First-principles data

formula, space group, theory, formation energy [eV/atom]
TaMnPd6, P4/mmm, r2SCAN, -0.48